At the DFT (PBEsol) level, a (100)-oriented tetragonal Zr₈Au surface in I4/mmm, #139 (4.8 Å film) shows a work function of 3.49 eV.
According to HISS, the (100) surface of PdNi4Cu4 in I4/mmm (7.6 Å film) (remark: doubtful) has a work function of 4.21 eV.
According to HSE06 hybrid DFT, a (0001)-oriented rhombohedral Nb₄Rh surface in R3̄m, #166 (13.8 Å film) has a work function of 3.82 eV.
According to HISS, a (100)-oriented tetragonal Ni₂HfGe₂ surface in I4/mmm, #139 (7.6 Å film) has a work function of 4.64 eV.
According to r²SCAN+rVV10, a sheet of MnGeS4 in C2/m (1 layer) has a work function of 6.46 eV.
According to r2SCAN meta-GGA, a (100) slab of tetragonal ZrS (zirconium monosulfide) in P4/nmm, #129 (12.5 Å film) has a work function of 3.21 eV.
According to DFT-LDA, a (100)-oriented tetragonal Ni₃Ge surface in I4/mmm, #139 (5.4 Å film) has a work function of 4.89 eV.
At the r2SCAN meta-GGA level, a (010)-oriented orthorhombic Zr₃TiVN₅ surface in Imm2, #44 (6.7 Å film) (remark: not the ground state) shows a work function of 2.41 eV.
At the HSE06 hybrid DFT level, a (010)-oriented orthorhombic Nb₂IrPdSi₂ surface in Pmc2₁, #26 (22.0 Å film) shows a work function of 4.49 eV.
According to HSE12, a (001)-oriented orthorhombic ZrPtGa₂ surface in Pnma, #62 (9.8 Å film) has a work function of 4.08 eV.
According to vdW-DF3-opt2, a (100)-oriented tetragonal In₈Se surface in I4/mmm, #139 (11.3 Å film) has a work function of 4.13 eV.
According to r2SCAN meta-GGA, a (112̄0)-oriented hexagonal BaGeAs surface in P6̄m2, #187 (9.2 Å film) has a work function of 3.13 eV.
At the r2SCAN meta-GGA level, a (100)-oriented monoclinic TaNi₅ surface in C2/m, #12 (7.6 Å film) shows a work function of 4.69 eV.
According to r2SCAN meta-GGA, a thin (110)-oriented layer of HfPtNiIn (about 9 Å thick, with Sn for the outermost In) has a work function of 4.31 eV.
At the r2SCAN meta-GGA level, a (100)-oriented tetragonal TiPt₇ surface in I4/mmm, #139 (5.8 Å film) shows a work function of 5.37 eV.
According to r2SCAN meta-GGA, a thin (110)-oriented layer of Fe₅CoNi₄ (about 8 Å thick ({310} on the underlying tetragonal axes)) has a work function of 4.14 eV.